First-principles data

At the r²SCAN level, the (010) facet of AlAg₂ (P2₁/m) (7.5 Å film) shows a surface energy of 1.03 J/m2.
At the r²SCAN level, a substitutional W impurity at the Sb site (WSb) (site 1 of 2) in Bi₂Y₆Sb₃Te (P-1) (1 in 9) shows a lattice constant a of 4.403 Å, a lattice constant b of 8.842 Å, a lattice constant c of 9.861 Å, a mean distance from the doped site to its 6 nearest neighbours of 2.826 Å and a change in volume per atom of -0.186 %.
At the vdW-DF-cx level, the (101) facet of Cu₅Co₂ (I4/mmm) (10.0 Å film) shows a density of states within about 0.2 eV of the Fermi level of 0.704 states/eV per atom, a spin polarisation near the Fermi level of -51.53 % and a largest spin moment on one atom of 1.820 μB.
At the SevenNet-l3i5 (machine-learned potential) level, La2NiCuGe2 (P-6m2) shows a volume of 21.7 Å³/atom.
According to GGA-PBEsol, a neutral Ce vacancy defect (VCe) in CeNaSe₂ (R-3m) (28-atom cell) has a net spin moment of the cell of 3 μB and a largest spin moment on one atom of 0.533 μB.
At the LDA level, Ge substituting for P (site 2 of 2) in In5P3As2 (C2/m) (1 in 9) (remark: doubtful: it includes the strain energy of another functional's geometry) shows a substitution energy of 0.63 eV.
At the PET-OMAD-S (machine-learned potential) level, Al substituting for In (site 2 of 2) in In3GaAs2Sb2 (Amm2) (1 in 12) shows a substitution energy of -0.31 eV.
At the r²SCAN level, a substitutional Ge impurity at the Sn site (GeSn) in SnNbTi₂ (P4₂/mmc) (1 in 8) shows a lattice constant a of 5.259 Å, a lattice constant c of 5.186 Å, a mean distance from the doped site to its 12 nearest neighbours of 2.835 Å and a change in volume per atom of -1.174 %.
At the optB88-vdW level, a substitutional Sn impurity at the Ge site (SnGe) (9-fold site) in CoWGe (P31m) (1 in 9) shows a density of states within about 0.4 eV of the Fermi level of 1.033 states/eV per atom, a spin polarisation near the Fermi level of -12.48 %, a net spin moment of the cell of 8.221 μB and a largest spin moment on one atom of 0.681 μB.
At the r²SCAN level, a substitutional Zr impurity at the Ti site (ZrTi) (next to 6 N) in MoTiCN (P-3m1) (1 in 8) shows a substitution energy of 0.61 eV.
According to r²SCAN, a substitutional Cl impurity at the O site (ClO) (4-fold site) in PtCuCaO₄ (Imma) (1 in 16) has a largest spin moment on one atom of 0.525 μB.
According to r²SCAN, the (100) facet of Cr₂Y₂CSi₂ (C2/m) (4.3 Å film) has a work function of 3.88 eV.
At the r²SCAN level, neutral Ru on the La site (RuLa) in Ru₂LaSrSi₂ (P4mm) (24-atom cell) shows a mean outward shift of the defect site's first shell of neighbours of -0.038 Å and a largest shift of a host atom of 0.283 Å.
At the r²SCAN+D3(BJ) level, a 2D sheet of Sb₆S₃Se₂Te₄ (Cm) (1 layer) (remark: doubtful) shows an ionization energy of 5.19 eV.
According to HSE, a neutral Ti-on-Nb antisite in SrTi2Nb2O6 (P4/mmm) (44-atom cell) has a calculated gap between filled and empty levels of 0.000 eV.
According to r²SCAN, InIrHf (P-62m) has a lattice constant a of 7.690 Å, a lattice constant c of 3.246 Å, a density of 14.55 g/cm³, a mean distance to the nearest neighbour of 2.782 Å and a shortest distance between two atoms of 2.704 Å.
At the MS-B86bl level, a sheet of ZrTeS4 (C2/m) (2 layers) shows a hole mass (harmonic mean over directions) of 0.288 m_e.
At the HSE level, a 2D sheet of CrNbS₅ (P2₁/m) (2 layers) shows a net magnetic moment of 0.41 μB/atom.
At the PET-OMat-S (machine-learned potential) level, PdCoSn4 (P4/mmm) shows a volume of 21.7 Å³/atom.
According to HSE, the (100) facet of CrCuBaAs₂ (I-4m2) (8.1 Å film) has a net magnetic moment of 0.60 μB/atom.
According to r²SCAN, the (101) surface of BeAg2I4 (I-42m) (16.7 Å film) has an ionization energy of 6.32 eV.
At the HSE level, the (001) surface of ZrTa4C5 (I4/mmm) (11.2 Å film) shows a calculated band gap of 0.00 eV.
According to HSE, Ag₂PtMg₆ (P-3m1) (remark: doubtful: it includes the strain energy of another functional's geometry) has a formation energy of -0.32 eV/atom.
According to GGA-PBEsol, the (11-20) surface of InGaF6 (R-3) (12.9 Å film) has a surface energy of 0.70 J/m2.
At the PET-OMAD-S (machine-learned potential) level, AgMg₂Sr (Cmcm) shows a bulk modulus of 32 GPa.
According to LDA, a substitutional Ir impurity at the Hf site (IrHf) in HfCo₂Si₂ (I4/mmm) (20% Ir) has a density of states within about 0.4 eV of the Fermi level of 0.584 states/eV per atom.
At the r²SCAN+D3(BJ) level, the (100) facet of CaNaClBr₂ (Cmcm) (4.1 Å film) shows an ionization energy of 7.13 eV.
According to GGA-PBEsol, ZnCaAsH (R-3m) (remark: without LO-TO splitting) has a highest zone-center phonon frequency of 1297 cm-1.
At the r²SCAN level, Li6Nb2O7 (P-1) shows a lattice constant a of 5.157 Å, a lattice constant b of 5.253 Å and a lattice constant c of 5.935 Å.
At the GGA-PBEsol level, PdRb₂Cl₃I (Amm2) (remark: doubtful) shows a hole mass (harmonic mean over directions) of 1.907 m_e.
According to HSE, a neutral S-on-Se antisite (site 1 of 7) in Zn8SSe7 (R3m) (48-atom cell, from the pure elements) has a formation energy of -0.16 eV.
According to r²SCAN, BaGa2Ge2 (P-3m1) has a density of states within about 0.4 eV of the Fermi level of 0.204 states/eV per atom.